With PBE0, we obtain for Mg on Hf's site next to interstitial H in HfO2 [Pca21] a binding energy (positive if they attract) (Mg_Hf(-2) + H_i(+1) → Mg_Hf–H_i(-1)) of 0.87 eV and a binding energy (positive if they attract) (Mg_Hf(-2) + H_i(-1) → Mg_Hf–H_i(-3)) of -0.05 eV.